DFT results

Q: What does PET-OMat-S (machine-learned potential) give for ZrNbSi₂As₂ (P4mm)?
A: The compression modulus is 130 GPa.

Q: What does PBEsol give for Ir₃Zn (P4/mmm)?
A: The compression modulus is 284 GPa.

Q: What does PBEsol give for Zr₂TaCN (C2)?
A: The compression modulus is 231 GPa.

Q: What does PET-OMAD-S (machine-learned potential) give for Rb₂HgSnTe₄ (I4̄2m)?
A: The compression modulus is 16 GPa.

Task: estimate the PBEsol result for PbCaF₄ (P4/mmm).
Answer: compression modulus 80 GPa

Q: What does vdW-DF2 give for Mg₆ZrO₈ (Fm3̄m)?
A: The compression modulus is 121 GPa.

Q: What does PBEsol give for Ti₂NbCoIr₂Al₆ (Amm2)?
A: The compression modulus is 164 GPa.

Task: estimate the PBEsol result for Cu2PbGeCl6 (R-3).
Answer: compression modulus 37 GPa

Q: What does LDA give for GaTaO₄ (Cmmm)?
A: The compression modulus is 228 GPa.

Q: What does PBEsol give for YRh₂Sn (I4/mmm)?
A: The compression modulus is 154 GPa.

Q: What does r2SCAN give for MgHfPd2 (Fm-3m)?
A: The compression modulus is 142 GPa.

Q: What does Stillinger-Weber (force field) give for HgZn₃S₃Se (R3m)?
A: The compression modulus is 82 GPa.

Q: What does PBEsol give for GaAlSb₂ (Pmm2)?
A: The compression modulus is 53 GPa.

Task: estimate the PET-OMat-S (machine-learned potential) result for Hf₃Pt₂Au (P4/mmm).
Answer: compression modulus 164 GPa

Task: estimate the HSE06 result for BaIrGeO₆ (P312) (remark: not the ground state).
Answer: compression modulus 107 GPa

Q: What does SevenNet-0 (machine-learned potential) give for Pt₂Zn₂Ga (P3̄m1)?
A: The compression modulus is 121 GPa.